1. Ti6InSb2 (space group P-62m): r2SCAN+SOC formation energy -0.4 eV atom⁻¹
2. Ca-Sc-Pd compound CaSc2Pd3 (space group No. 123): GGA-PBEsol formation energy -0.8 eV atom⁻¹
3. Ag2ZnF4 (silver zinc fluoride) (space group No. 82): SevenNet-0 (machine-learned potential) formation energy -1.5 eV atom⁻¹
4. In2Ga2Al3As7 (indium gallium aluminum arsenide) (space group No. 160): LDA (remark: doubtful: it includes the strain energy of another functional's geometry) formation energy -0.3 eV atom⁻¹